Calculated properties

a-Al2O3 with an OH site density of 7.2 sites/nm², H2O adsorbed on a full inhibitor layer of acetylacetone (enol) (bound by Hacac + OH* → C5H7O2* + H2O; 3.6 per nm²), 1.11 nm² cell / r2SCAN+rVV10 (remark: one patch of a glass that a learned potential made; the slab has a lower form) / change in surface dipole moment per simulation cell upon adsorption (positive when its positive end faces outward): -0.03 e Å / ΔE_ZPE of adsorption: 0.11 eV
Y,Nb-codoped polar orthorhombic ZrO2 (Pca2₁) with 6.25% Y and 6.25% Nb on the cation sites, stress-free, one quasi-random Zr28Y2Nb2O64 cell, uniform polarization reversal with the polar and spacer layers swapping roles / r2SCAN+rVV10 / V‡ per cation site: 34.19 Å3 / calculated bandgap (at the transition state): 3.6 eV
Ta at the Σ3 (112)[1-10] symmetric tilt grain boundary in fcc Cu, most stable site, one solute atom per 0.63 nm² / r²SCAN / distance from the Ta solute to the nearest Cu atom: 2.57 Å / q_Bader of the Ta solute: 1.20 e / tantalum solute atomic volume from Voronoi analysis: 12.8 Å3
oxygen vacancy in 3:1:1 amorphous In-Ga-Zn oxide (In:Ga:Zn cation ratio), mean over sites, Fermi level at the conduction band minimum, against ½O2 / HISS (remark: a learned potential made the glass; not checked against measurements) / charged-state formation energy (q = +2): 3.69 eV
dissociation step *CH3C(O)CC(CH3)O → *CH3C(C)O + *CH3CO on the (111) facet of Ir / harmonic transition-state theory on r2SCAN+rVV10//rev-vdW-DF2 (remark: the same calculation in rev-vdW-DF2 missed its lab check on barriers) / log10(k_f/s⁻¹) at 200 °C: 4.9 / log10(k_f/s⁻¹) at 300 °C: 6.2 / log10(k_f/s⁻¹) at 400 °C: 7.1 / log10 of the reverse rate constant in s⁻¹ at 300 °C, per site at unit coverages: 2.5
amorphous TiO2 with 4.1 OH per nm², MoCl5 adsorbed on a full inhibitor layer of acetic acid (bound by AcOH + OH* → C2H3O2* + H2O; 4.1 per nm²), less one molecule per cell,, 1.46 nm² cell / HSE06-D3(BJ)//r2SCAN+rVV10 (remark: not checked against measurements; one patch of a glass that a learned potential made) / non-dissociative adsorption energy (negative if bound): -1.38 eV
bare Ru(0001), reaction Ru(EtCp)(dmpd) → C14H19Ru* + H* (by C-H scission; Ru(EtCp)(dmpd) = (2,4-dimethylpentadienyl)(ethylcyclopentadienyl)ruthenium) at a full inhibitor layer of aniline (bound by aniline → C6H6N* + ½ H2; 1.9 per nm²), less one molecule per cell,, 1.57 nm² cell / r2SCAN+rVV10 / q_B(reacting Ru, TS) from Bader charge analysis: 0.05 e / q_B(reacting C, TS) from Bader charge analysis: -0.30 e / q_B(reacting H, TS) from Bader charge analysis: 0.00 e
Mn-doped polar orthorhombic Hf0.5Zr0.5O2 (Pca2₁) with Mn on 3.12% of cation sites and charge-compensating vacancies on 1.56% of O sites, stress-free, one quasi-random Zr16Hf15MnO63 cell, uniform polarization reversal with the polar and spacer layers swapping roles / r²SCAN (remark: not checked against measurements; another path to the same state is lower) / ferroelectric switching barrier: 77.6 meV per formula unit
2-atom Co cluster on the Co(0001) surface, lowest flat-lying form / RPBE / closest Co···Co contact within the cluster: 2.48 Å / distance to the nearest surface Co atom: 2.27 Å / total Bader charge of the cluster: 0.07 e / net Hirshfeld spin moment of the cluster: 4.2 μB / binding energy of the cluster to the surface, relative to the free cluster in the same frozen geometry (positive if bound): 5.19 eV
MoSi2 thermal ALD with alternating Mo(C6H6)2 and SiH4 pulses, Mo(C6H6)2 first, on Si-terminated tetragonal MoSi2(112), doses: 10 Pa for 2 s then 100 Pa for 10 s, with 5 s purges / a mean-field microkinetic model on optB88-vdW//rev-vdW-DF2 (worse than guessing on published processes) (remark: this model missed its lab check; the model has no sink for the precursor's carbon, so any that stays limits growth; saturation is unsure, as dense layers rebuild the surface; no growth of MoSi2, with solid SiC favoured; that may be false, as this functional puts deposition too far uphill; the lack of growth may be false, as a ligand can't leave in the model) / net growth per cycle (GPC) of Mo at 100 °C: 0.00 atoms/nm² / net growth per cycle (GPC) of Si at 100 °C: 0.00 atoms/nm²
wurtzite Al0.75Sc0.25N with Hf on 12.5% of the cation sites and compensating vacancies on 4.17% of the cation sites, stress-free, one quasi-random Al28Sc12Hf6N48 cell, single domain / LDA (remark: not checked against measurements) / piezoelectric tensor element e33: 3.58 C m⁻² / piezoelectric tensor element e31: -0.77 C m⁻² / piezoelectric tensor element e15: -0.17 C m⁻² / piezoelectric modulus e31,f of a laterally clamped film: -3.58 C m⁻²
Mo(110)/a-SiO2/Mo(110) MIM structure with 1.8 added oxygen atoms per nm², model's 3 Mo atoms bonded to ten Mo and one Si in the electrode in a stack / PBEsol on r2SCAN geometries (remark: atoms' shifts narrowly missed their lab check; one small model of the interface; the stack has a lower, rebuilt form) / average Mo 3d core-level shift in the initial-state approximation, relative to the mean binding energy inside the electrode: -0.28 eV / minimum initial-state Mo 3d core-level shift relative to the mean line inside the electrode: -0.37 eV / max. initial-state Mo 3d BE shift vs. the mean BE inside the electrode: -0.20 eV
bare Cu(111) vs. a-SiO2 (4.1 OH/nm²), initial uptake of HfI4 after the inhibitor acetylacetone (enol) (100 Pa; a full layer wherever it stays), precursor at 10 Pa / transition-state theory on r2SCAN+rVV10 (no better than guessing on published processes) (remark: this method missed its lab check on sticking probabilities; first steps on ideal surfaces, not a film's selectivity; one patch of a glass that a learned potential made; the reference surface relaxed to a lower form; the slab has a lower form; this approach missed its lab check on selectivity; uptake on Cu(111) is rough) / log10(R_Cu(111)/R_SiO2) for uptake at 150 °C: -3.5 / log10(R_Cu(111)/R_SiO2) for uptake at 250 °C: -4.0 / log10(R_Cu(111)/R_SiO2) for uptake at 350 °C: -4.2
Si (silicon), Au–Sb defect pair (AuSi–SbSi), net spin 2 μB at charge 0 and 1 μB at charge -1 / r²SCAN (remark: the spin is unsure; the carrier changes its orbital on the way; such barriers missed their lab check, and real ones can be far lower) / Marcus-theory energy barrier to electron capture, initial charge 0: 0.01 eV / Marcus barrier height for hole trapping at the defect with charge -1: 0.43 eV
B-niobium pentoxide, Na in an interstitial position (Na_i), with the pure elements as reservoirs / r2SCAN with HSE06 band edges (remark: a lower state may be missing; not checked against measurements) / formation energy ΔE_f with the Fermi level at the center of the bandgap: -2.37 eV / favoured charge state with the Fermi energy at the middle of the band gap: 1 e
the gas-phase oxygen transfer RuO4 + CO → RuO3 + CO2 / ωB97X-D3(BJ) / Δ_rS(298 K, 1 bar): 15.9 J/(mol K) / zero-point energy difference (products minus reactants): 4.4 kJ mol⁻¹
bare CoSi2(111), ending in a Si-Co-Si trilayer, C atom (bonded to 2 F, and to Si and Co of the surface) of intact adsorbed CF2, coverage 0.91 per nm² / r2SCAN+rVV10 (remark: at best metastable, as a reacted form is lower) / bond distance R(C–F): 1.35 Å / interatomic distance of the C-Si bond (adsorbate to substrate): 1.94 Å / interatomic distance of the C-Co bond (adsorbate to substrate): 1.97 Å / vertical position with respect to the top non-H surface atom prior to adsorption: 1.3 Å
reaction C2H2* → 2 CH* on Al-terminated θ-CuAl2(001) / harmonic transition-state theory on rev-vdW-DF2 (remark: this method missed its lab check on barriers; the surface itself rearranges) / log10(k_f/s⁻¹) at 200 °C: 0.5 / log10(k_f/s⁻¹) at 300 °C: 2.6 / log10(k_f/s⁻¹) at 400 °C: 4.2 / log10 of the reverse rate constant in s⁻¹ at 300 °C, per site at unit coverages: -4.6 / log10 of the fraction of gas-phase collisions with the surface that lead to reaction at 300 °C: 0.0
CO on Pt(111), 1.29 nm² cell / optB88-vdW//rev-vdW-DF2 / average chemisorption or physisorption energy per adsorbate at 13.2 per nm², negative if bound: -1.20 eV / average chemisorption or physisorption energy per adsorbate at 14.8 per nm², negative if bound: -1.05 eV
amorphous InGaZnO4, Ga atom (neighbours O at 1.88, 1.92, 1.97 and 2.05 Å; H at 1.63 Å; nearest metal Zn at 2.97 Å; 1.63 Å from the defect) at an O vacancy holding one H (charge -1; as H on metal; the missing O was bonded to 2 Ga and 1 Zn; nearest metals In at 2.0 Å, In at 2.1 Å, In at 2.4 Å, Ga at 2.8 Å and Ga at 3.5 Å) / r²SCAN (remark: not checked against measurements; a learned potential made the glass; it may ionize in a larger cell; metals trap two of the electrons, and in HSE06 such forms are almost never as stable as charge +1; without the cell's charged background, about 0.2 eV higher per unit of positive charge; with the core hole its sign may differ) / initial-state Ga 1s core-level binding energy shift relative to the Ga average in the defect-free film: -0.28 eV / Ga 1s binding energy shift in the initial-state approximation, relative to the same atom without the defect: 0.09 eV
cubic C (carbon) (#227), lattice vacancy (VC), net spin 0 μB at charge 0 and 1 μB at charge -1, in a metastable form at charge -1 / HSE06 (remark: the spin is unsure; may be a broken-symmetry spin state; such values missed their lab check) / energy released on relaxing charge state 0 from the equilibrium geometry of charge state -1 to its own: 0.11 eV / Huang–Rhys factor for lattice relaxation after the charge-state change -1 → 0, evaluated in charge state 0: 1.4 / ħΩ (charge 0, 0/-1 configuration coordinate): 82 meV / energy released on relaxing charge state -1 from the equilibrium geometry of charge state 0 to its own: 0.10 eV / Huang–Rhys factor for lattice relaxation after the charge-state change 0 → -1, evaluated in charge state -1: 1.3 / ħΩ (charge -1, 0/-1 configuration coordinate): 78 meV
ferroelectric orthorhombic zirconia, Cr-for-Zr substitution (CrZr) / DD-RSH-CAM / Cr–O nearest-neighbour bond length for charge +1: 1.85 Å / Cr displacement from the ideal lattice site, charge state +1: 0.36 Å / Cr–O nearest-neighbour bond length for charge 0: 1.77 Å / Cr displacement from the ideal lattice site, charge state 0: 0.26 Å / Cr–O nearest-neighbour bond length for charge -1: 1.94 Å / Cr displacement from the ideal lattice site, charge state -1: 0.29 Å
gaseous Au(CNMe)⁺, singlet, cation of: (methyl isocyanide)gold / ωB97X-D3(BJ) / r(Au-C) (center to ligand): 1.962 Å
free pair of neutral zinc and selenium atoms, lowest electronic state found, relative to the separate atoms / scalar-relativistic r2SCAN (remark: not checked against measurements) / interatomic potential at 1.2 Å: 38.93 eV / interatomic potential at 1.3 Å: 24.11 eV / interatomic potential at 1.4 Å: 14.57 eV / interatomic potential at 1.5 Å: 8.380 eV / interatomic potential at 1.6 Å: 4.370 eV / interatomic potential at 1.8 Å: 0.245 eV
tetragonal LaPtGe (#109), r2SCAN structure / r²SCAN / mean Fermi velocity v_F: 4.18 ×10⁵ m/s
wurtzite-structure AlN containing 8.33 at.% magnesium and 8.33 at.% hafnium relative to total cations, stress-free, one quasi-random Al40Mg4Hf4N48 cell, single domain / r2SCAN+rVV10 / clamped-ion e33: -0.43 C m⁻² / internal-strain term of e33: 2.34 C m⁻² / clamped-ion component C33 of the elastic tensor: 432 GPa
amorphous Si3N4 surface with 4.3 NH2 nm⁻² and 4.3 NH nm⁻², reaction [CH3O3S]* + Mo(CO)6 → [CH3O3S]Mo(CO)5* + CO at a full inhibitor layer of methanesulfonic acid (bound by MeSO3H + NH2* → CH3SO3* + NH3; 3.4 per nm²), less one molecule per cell,, 1.16 nm² cell / HSE06-D3(BJ)//r2SCAN+rVV10 (remark: not checked against measurements; its edge-sharing tetrahedra may be unusually reactive; one patch of a glass that a learned potential made; the slab has a lower form) / apparent barrier (transition state vs. separated reactants): 0.89 eV / reaction barrier from the adsorbed state: 1.67 eV / energy change of reaction from isolated reactants to adsorbed products: 0.60 eV / reaction energy from the separated reactants to the separated products: 0.61 eV
4H-silicon carbide, S-for-C substitution (SC), 4H polytype, hexagonal (h) C site, charge +2 / PBEsol / on-site force constant of S along the softest direction: 18.3 eV/Å² / on-site IFC of S (intermediate axis): 18.5 eV/Å² / S self-force constant along the stiffest principal axis: 18.5 eV/Å²
gaseous MoMeCl4, name: tetrachloro(methyl)molybdenum / ωB97M-V//ωB97X-D3(BJ) / molybdenum 4d content of the orbital containing the added electron in the relaxed negative ion: 67 % / chlorine 3p content of the orbital containing the added electron in the relaxed negative ion: 30 % / RMS radius of the excess-electron orbital in the relaxed anion: 1.7 Å
gas-phase reaction Zn(tBu)Cl → ZnCl + tBu / a collision-limit estimate on ωB97M-V//PBE0-D3(BJ) (remark: not checked against measurements; unsure, as CCSD(T) disagrees) / upper-limit estimate of log10(k_∞ / s⁻¹) at T = 200 °C: -8.8 / upper-limit estimate of log10(k_∞ / s⁻¹) at T = 300 °C: -3.9 / upper-limit estimate of log10(k_∞ / s⁻¹) at T = 400 °C: -0.4
YSi (Cmcm), Y vacancy / r²SCAN (remark: not checked against measurements) / migration volume for diffusion along [100]: 5.3 Å3 / harmonic transition state theory (hTST) attempt frequency for jumps along a: 16 THz / imaginary mode frequency at the transition state (absolute value), hop along a: 2.7 THz
wet-etch step in which HF in water breaks the Si(OH)2-Si bond on a Si(100)-like edge of the H-capped Si10 cage, 3 further explicit waters, etchant at 1 mol/L, associative path / LC-ωPBE-D3(BJ)/SMD//B3LYP-D4 (remark: this method missed its lab check; the vibrations don't confirm a saddle) / overall free-energy barrier ΔG‡ (25 °C, largest climb from the reactants or any earlier minimum): 78.9 kJ mol⁻¹ / decadic logarithm of the Eyring–Polanyi rate per bond in s⁻¹ at 25 °C with etchant at 1 mol dm⁻³: -1.0